compound & system & theory & remark & local s spin magnetization inside the PAW sphere [electrons] & p contribution to the atom's net spin in its projector augmented-wave (PAW) sphere [electrons] \\
\hline
amorphous phase of In-Ga-Zn-O with 1:3:2 cation stoichiometry & O atom (neighbours Ga at 1.81 Å (which has 3 O), In at 2.07 Å (5 O), In at 2.17 Å (6 O); 2.75 Å from the defect) at an O vacancy (charge +1; the missing O was bonded to 2 Ga and 1 Zn; nearest metals Ga at 1.7 Å, Ga at 1.8 Å, Zn at 2.0 Å, Ga at 2.7 Å and Zn at 3.4 Å) & LAK on r2SCAN geometries & a learned potential made the glass; this form is never the stable one in HSE06 & 0.004 & 0.044 \\